First-principles data

According to DFT-PBEsol, ZrHf3N4 [C2/m] has a lowest optical phonon at the zone centre (negative if imaginary) of 123.1 cm⁻¹.
At the PET-MAD-S 1.6 (machine-learned potential) level, Si3Ge2Sn [Imm2] shows a lowest optical phonon at the zone centre (negative if imaginary) of 75.89 cm⁻¹.
At the DFT-PBE level, InAl4P3As2 [R3m] shows a lowest optical phonon at the zone centre (negative if imaginary) of 48.13 cm⁻¹.
At the DFT-PBEsol level, ZnZrHf [I4mm] shows a lowest optical phonon at the zone centre (negative if imaginary) of 134.7 cm⁻¹.